First-principles data

compound  space group  method  energy of formation [eV/atom]
triclinic C13H13ClCuN2O3  P-1  r2SCAN+rVV10  -0.26
Bi-2201 (Sr2Bi2CuO6)  Cccm  r2SCAN+rVV10  -1.89
monoclinic potassium chromium tin sulfide KCrSnS4  Pm  r2SCAN  -1.00
monoclinic sodium lithium uranium selenide NaLiUSe3  C2/m  r2SCAN  -1.54
monoclinic gold germanide Au3Ge4  C2/m  r2SCAN  0.13
Mn2Co  C2/m  r2SCAN  -0.11
tetragonal Mg-Ir-Zn compound Mg2IrZn6  P42/mnm  r2SCAN  -0.15
CaLaPdAg  F-43m  r2SCAN  -0.51
cubic barium cobalt protactinium oxide Ba2CoPaO6  Fm-3m  r2SCAN+U  -3.02
tetragonal Zr-Fe-Zn compound Zr2FeZn  P4/mmm  r2SCAN  -0.15
Fr3Rb2IO6  C2/m  r2SCAN  -1.23
monoclinic bismuth cadmium sulfide Bi4CdS7  Cm  r2SCAN+rVV10  -0.49
Rb3BiV2O8  P-3m1  r2SCAN  -2.30
triclinic cesium potassium cobalt chloride CsKCo2Cl8  P-1  r2SCAN+U+rVV10  -1.26
trigonal V-Ru compound V2Ru  P-3m1  r2SCAN  -0.37
tetragonal La-Sc-Ag compound La5Sc4Ag4  I4/m  r2SCAN  -0.12
rhombohedral Sc-Nb-Fe compound ScNb3Fe8  R3m  r2SCAN  -0.06
hexagonal Sr-Pd-Au compound SrPdAu4  P-6m2  r2SCAN  -0.53
orthorhombic Ca-Mg-Au compound CaMgAu  Pnma  r2SCAN  -0.69
monoclinic sodium yttrium molybdenum oxide Na3Y3MoO8  C2/m  r2SCAN+U  -2.89
CsLiThTe3  Cmcm  r2SCAN+rVV10  -1.44
orthorhombic Fe-Zn compound Fe3Zn10  Fmm2  r2SCAN  -0.02
Hf2BC  Cmcm  r2SCAN  -0.94
tetragonal Pd-Au-In compound Pd5Au2In  I4/mmm  r2SCAN  -0.30
tetragonal actinium scandium magnesium germanide AcScMgGe2  I-4m2  r2SCAN  -0.77
orthorhombic CaTi2O2(PO4)2  Fdd2  r2SCAN  -2.96
PdPt6Sn  P4/mmm  r2SCAN  -0.19
rhombohedral rubidium sodium calcium iodide RbNaCa2I6  R3  r2SCAN+rVV10  -1.71
orthorhombic Ti-Nb-Zn compound Ti3NbZn4  Pmmm  r2SCAN  -0.16
tetragonal Sr-Co-Ga compound SrCo2Ga2  I4/mmm  r2SCAN  -0.16
orthorhombic europium palladium hydride Eu2PdH4  Pnma  r2SCAN  -0.63
orthorhombic potassium silver oxide K3AgO2  Pnnm  r2SCAN  -1.06